First-principles data

CdZrN2 (I41/amd) was studied in PBEsol (remark: without LO-TO splitting), where its highest-frequency Γ mode without LO–TO splitting equals 505 1/cm. Within MACE-MPA-0 (machine-learned potential), V7Ru (Im-3m) (remark: without LO-TO splitting) is found to have a highest-frequency Γ mode without LO–TO splitting of 268 1/cm.